Calculated properties

compound & symmetry & case & method & remark & result \\
\hline
Ta$_{2}$PtSiGe & I4/m, #87 & - & hybrid DFT (HSE06) & - & calculated band gap 0.0 eV \\
Rb$_{2}$Ge$_{2}$Se$_{5}$ & P2$_{1}$/c, #14 & on the lattice of K2Ge2Se5 & vdW-DF-C09 & - & electron effective mass 0.32 m₀ \\
BaAg$_{2}$TiSSe$_{3}$ & Cm, #8 & - & DFT (r2SCAN) & - & directional harmonic mean hole mass ⟨1/m$_{h}$*⟩⁻¹ 0.382 m₀; median of the energy distribution of optical transitions 3.849 eV \\
Fe2Co3Mn4 & C2/m & - & hybrid DFT (HSE06) & - & magnetic moment per atom 2.8 Bohr magnetons per atom \\
La$_{2}$MnIr$_{4}$As$_{3}$ & P$\bar{4}$m2, #115 & - & DFT (PBEsol) & not the ground state & calculated band gap 0.0 eV \\
TiAg$_{3}$ & P4/nmm, #129 & - & hybrid DFT (HSE06) & - & calculated band gap 0.0 eV \\
Mo$_{2}$Re$_{2}$S$_{3}$Te$_{5}$ & P3m1, #156 & at 1 GPa & rVV10 & - & DOS within ~0.4 eV of E$_{F}$ 0.496 states/eV per atom; electron spin polarization in an energy window around E$_{F}$ 3.53 %; maximum spin magnetic moment on a single atom 0.183 μ_B \\
LiZrRhSn & F$\bar{4}$3m, #216 & - & DFT (LDA) & without LO-TO splitting & maximum zone-center phonon frequency (no LO-TO splitting) 397 1/cm \\
Li$_{2}$TlAsI$_{6}$ & R$\bar{3}$, #148 & - & DFT (r2SCAN) & without LO-TO splitting & maximum zone-center phonon frequency (no LO-TO splitting) 239 1/cm \\
BaNiF$_{6}$ & R$\bar{3}$m, #166 & +4.5% biaxial strain in the (0001) plane & DFT (PBEsol) & - & calculated lowest direct band-gap energy E$_{dir}$ 1.500 eV \\
NbSnPtS$_{6}$ & R3, #146 & - & DFT (LDA) & - & DOS within ~0.2 eV of E$_{F}$ 0.437 states/eV per atom \\
HfTiLiCuSn4 & Pmm2 & - & DFT (r2SCAN) & - & ΔE$_{f}$ -0.2 eV atom⁻¹ \\